First-principles data

TaNb (space group Cmmm), (010) surface, 9.3 Å film by AM05 (remark: doubtful: it includes the strain energy of another functional's geometry) → specific surface energy 2.56 J/m²